DFT (r2SCAN) predicts that orthorhombic CoNi3P2 (Ibam) has a volume of 11.1 Å³ per atom.
r2SCAN+rVV10 predicts that triclinic C10H14B2Cl4CuN2O4 (P-1) has a mean Bader basin volume (N) of 13.1 Å³, a mean Bader basin volume (H) of 3.9 Å³, a mean Bader basin volume (Cu) of 11.8 Å³, a mean Bader basin volume (B) of 1.9 Å³, a mean Bader basin volume (C) of 10.7 Å³ and a mean Bader basin volume (O) of 17.9 Å³.
r2SCAN+U predicts that triclinic Cu6MgOF11 (P1) has a volume of 11.9 Å³ per atom.
DFT (r2SCAN) gives monoclinic PbZnTi2O6 (C2/c) an electron mass (at 3° from c) of 1.6 m_e, an electron mass (at 3° from the normal to the bc plane) of 3.4 m_e and an electron mass (along b) of 6.1 m_e.
r2SCAN+rVV10 predicts that C15H17ClO (P21) has a field gradient Vzz (O) of -17.4 ×10²¹ V/m², a field gradient's asymmetry (O) of 0.18, a quadrupole coupling size (O) of 10.8 MHz, a highest NQR line (O) of 3.21 MHz, a field gradient Vzz (Cl) of 34.2 ×10²¹ V/m² and a field gradient's asymmetry (Cl) of 0.12.
DFT (r2SCAN) predicts that Ti3CNS (P-3m1) has a permittivity at 633 nm (ε1) of -8.4 and a permittivity at 633 nm (ε2) of 13.
DFT (r2SCAN) predicts that triclinic platinum monoboride (P-1) has an interband ε2 (0.5 eV) of 2.0, an interband ε2 (0.75 eV) of 2.6, an interband ε2 (1 eV) of 3.0, an interband ε2 (1.25 eV) of 4.3, an interband ε2 (1.5 eV) of 5.6 and an interband ε2 (2 eV) of 17.
DFT (r2SCAN) gives monoclinic Sc3Zr2Co2 (C2/m) a shear modulus of 38.4 GPa, a Young's modulus of 99.6 GPa, a Poisson ratio of 0.30, a density of 5.27 g/cm³, a hydrostatic bulk modulus of 81.1 GPa and a universal anisotropy index of 0.14.
DFT (r2SCAN) predicts that rhombohedral LaPdCuIn (R3m) has a field gradient Vzz (In) of 15.0 ×10²¹ V/m², a field gradient's asymmetry (In) of 0.00, a quadrupole coupling size (In) of 280 MHz and a highest NQR line (In) of 46.7 MHz.
DFT (r2SCAN) gives YMoFe11 (Imm2) a volume of 13.4 Å³ per atom.
DFT (r2SCAN) predicts that trigonal Li2Pd3Al (P-3m1) has a states at the Fermi level per eV per atom of its element (Pd 4d) of 0.081 and a states at the Fermi level per eV per atom of its element (Al 3p) of 0.34.
DFT (r2SCAN) predicts that monoclinic Cu6ZnAl2 (C2/c) has an electrons per atom (filled shells, Cu 3d) of 9.8, a band centre from the Fermi level (filled shells, Cu 3d) of -3.67 eV, an electrons per atom (filled shells, Zn 3d) of 10, a band centre from the Fermi level (filled shells, Zn 3d) of -7.83 eV, an electrons per atom (filled shells, Al 3p) of 2.8 and a band centre from the Fermi level (filled shells, Al 3p) of -4.32 eV.